First-principles data

[DFT (r2SCAN)] melt-quenched amorphous Ni0.56Co0.2P0.24 (remark: a learned potential made the glass): density = 7.969 g/cm³, mean coordination = 11.7, mean bond length = 2.458 Å, formation energy = -0.268 eV/atom
[DFT (r2SCAN)] glassy lanthanum silicon magnesium oxynitride (Si/(La+Si+Mg) = 0.22, Mg/(La+Si+Mg) = 0.11, N/(N+O) = 0.22) (remark: a learned potential made the glass): static dielectric constant = 20.8